Simulation summary

Task: estimate the HSE06 result for a potassium interstitial defect in tetragonal lead titanium oxide [P4mm, no. 99] (chemical potentials referenced to the elemental phases) (remark: a lower state may be missing; not checked against measurements).
Answer: formation energy with the Fermi level at midgap 2.71 eV, most stable charge state with the Fermi level at midgap 1 e, formation energy in the +1 charge state with the Fermi level at the valence band maximum 1.15 eV and formation energy in the 0 charge state with the Fermi level at the valence band maximum 3.90 eV

Q: What does rev-vdW-DF2//r2SCAN+rVV10 give for the reaction 1/2 Br2(g) → Br(surface) on Br/Nb(110) with 9.8 Br atoms nm⁻² adsorbed on the originally clean surface (0.92 nm² slab cell) (remark: r2SCAN+rVV10 missed its lab check)?
A: The cumulative average reaction energy up to this coverage, starting from zero is -2.54 eV and the mean ΔE_rxn from 6.5 nm⁻² up to this coverage is -1.51 eV.

Task: estimate the RPBE result for HfB2 [P6/mmm] (AlB2-type structure, in shear on (10-10) along [-12-10], other stresses relaxed) (remark: not checked against measurements).
Answer: engineering shear strain γ at the ideal shear strength 19.9 %

Q: What does r2SCAN+rVV10 give for the etch step (*Ge)2(*SiCl)GeCl → (*Ge)2GeCl2 + *Si (Cl moving from its neighbour; once the site has reacted with 1 Cl2) on bare p(2×2)-reconstructed Si0.5Ge0.5(100) with buckled dimers (A_cell = 1.22 nm²) (remark: one random arrangement of the alloy)?
A: The Ge-Cl distance at the transition state (a bond that the reaction forms) is 2.27 Å and the silicon–chlorine separation in the transition state for the bond that breaks is 2.90 Å.

Q: What does harmonic transition-state theory on optB88-vdW//rev-vdW-DF2 give for the reaction Ir(C2H4)2(Cp)* → Ir(C2H4)2* + (Cp)* on Ir(111) precovered with 1.9 (Cp) per nm² (slab cell with a surface area of 1.61 nm²) (remark: the same calculation in rev-vdW-DF2 missed its lab check on clean surfaces' barriers; the layer has a lower arrangement that the search missed; the path may rise further; only an estimate, as no saddle converged; may be too fast, as any rise to the separated fragments isn't counted)?
A: The log10 of the forward rate coefficient in s⁻¹ at 200 °C is 2.7, the log10 of the forward rate coefficient in s⁻¹ at 300 °C is 4.4 and the log10 of the forward rate coefficient in s⁻¹ at 400 °C is 5.6.

Task: estimate the DD-r2SCAN result for C on Si's site next to interstitial F in alpha-quartz SiO2 [P3221] (net spin 0 μB at charge +1 and 1 μB at charge 0) (remark: the same atoms are lower as another defect; a lower electronic state was found; it has rearranged away from the named sites; such values missed their lab check).
Answer: reorganisation energy λ for q = +1, starting at the q = 0 equilibrium geometry 5.13 eV and reorganisation energy λ for q = 0, starting at the q = +1 equilibrium geometry 4.65 eV

Task: estimate the r2SCAN+rVV10 result for polar orthorhombic ZrO2 (space group 29) with a cation-site Ti fraction of 12.5% ((111) thin film, in-plane biaxial strain +2%, one Zr28Ti4O64 quasirandom supercell, homogeneous ferroelectric switching with the path passing through the tetragonal polymorph) (remark: the polar phase is strongly distorted).
Answer: transition-state volume per cation 34.00 Å^3 and theoretical Eg (at the transition state) 3.46 eV

Task: estimate the ωB97M-V/SMD//B3LYP-D4 result for the wet chemical oxidation of the Si-Ge bond in SiGe (cluster model Si(GeH3)(OH)2-GeH3) by aqueous H2O2 (1 M etchant, +6 explicit H2O, multi-step oxidation) (remark: this method missed its lab check).
Answer: free energy of the pre-reaction complex with respect to the isolated reactants at 25 °C 14.5 kJ mol⁻¹, activation free energy ΔG‡ from the isolated reactants to TS1 at 25 °C (H transfer with formation of the Si-O bond) 70.6 kJ mol⁻¹, ΔGIM relative to the sum of the isolated reactants (adduct intermediate, T = 25 °C) 62.7 kJ mol⁻¹, Gibbs free energy of TS2 relative to the free reactants at 25 °C (Ge–O forms, Si–Ge breaks, O–O breaks and 2 H transfers) 81.6 kJ mol⁻¹ and G_rel of the product complex (25 °C, reference: infinitely separated reactants) -456.3 kJ mol⁻¹

Q: What does HSE06 give for a vacant oxygen site adjacent to a barium atom occupying a hafnium lattice site in monoclinic hafnium dioxide [P21/c, no. 14] (charge -3, spin 1/2, on the O site with 3 Hf at a mean 2.08 Å, about C1 symmetry, nucleus: Hf with 7 O at 2.05 to 2.24 Å, 3.49 Å from the atom with the most spin) (remark: hardly checked against measurements for such a metal; the orbital term is left out, and may be large; the isotropic part lacks core polarization)?
A: The ¹⁷⁷Hf A-tensor eigenvalue of smallest magnitude is 11.4 MHz, the intermediate-magnitude principal value of the ¹⁷⁷Hf hyperfine tensor is 12.0 MHz and the ¹⁷⁷Hf A-tensor eigenvalue of largest magnitude is 13.3 MHz.

Task: estimate the r2SCAN with a full core hole result for an O atom (neighbours Ga at 1.84 Å (which has 4 O), Ga at 1.86 Å (4 O), Zn at 1.95 Å (4 O)) in a-GaZnO (Ga:Zn = 1:1) (quenched structure 6, no defects, broadening of 1 eV, energy axis shifted so the ZnO peak matches experiment) (remark: such values missed their lab check; a learned potential made the glass).
Answer: oxygen K-edge XAS onset (0.25 Mb cross-section threshold) 532.90 eV, O K-edge absorption centroid position in the 528–548 eV window 538.66 eV, energy of the 1st of 3 peaks in the oxygen K-edge X-ray absorption spectrum 535.7 eV, O K-edge NEXAFS peak energy (2nd peak out of 3) 537.2 eV and O K-edge XAS peak energy E_peak (3rd of 3) 544.0 eV

Q: What does r2SCAN on HSE06 geometries give for a rhodium atom occupying an indium lattice site in bixbyite indium sesquioxide [Ia-3, no. 206] (charge +2, spin 1, on the In site with 6 O at a mean 2.18 Å, about Ci symmetry, nucleus: In with 6 O at 2.10 to 2.45 Å, 3.39 Å from the atom with the most spin, mean of 2 alike)?
A: The quadrupolar coupling constant CQ of ¹¹⁵In is 232 MHz and the ∫(ρ↑ − ρ↓) dV over the atom's Voronoi cell is 0.007 electrons.

Q: What does RPBE//r2SCAN+rVV10 give for the reaction O(surface) + Cl2(g) → 2 Cl(surface) + 1/2 O2(g) on TiO2-terminated (001) face of tetragonal SrTiO3, bare to begin with, after each of 0.8 O per nm² is replaced by 2 Cl (1.21 nm² slab cell) (remark: not checked against measurements)?
A: The cumulative average reaction energy up to this coverage, starting from zero is -0.98 eV.